First-principles data

[rev-vdW-DF2] Ti(C6H6)2 on the Si-terminated (111) facet of TiSi2 (C54 structure) after preadsorption of 1.7 C6H6 per nm², 1.82 nm² cell: minimum adsorbate–surface Ti–Si distance = 2.91 Å, maximum Ti-C bond length within the adsorbate = 2.36 Å, largest C-C bond length inside the adsorbate = 1.42 Å